Simulation summary

| Formula | System | Functional | Remark | Length of the additional Cl-Al bond between the two reactants [Å] | Order of the additional chlorine-aluminum bond between the two reacting species from Mayer analysis | Total Hirshfeld charge of the reactant 1 fragment [e] | Absolute net spin population of the first-reactant fragment |
|---|---|---|---|---|---|---|---|
| exit-channel complex of the gas-phase RuCl4 + AlI3 → RuCl3I + AlClI2 ligand exchange | spin singlet | ωB97X-D3(BJ) | spin-contaminated | 2.25 | 0.67 | -0.06 | 0.35 |